First-principles data

At the TPSSh level, Ga2B2P3Sb (space group R3m) (+1.5% biaxial strain in the (0001) plane) shows a calculated band-gap energy of 1.06 eV. According to HSE06@PBE, Ga2AlP3 (space group Cm) has a calculated band-gap energy of 2.27 eV.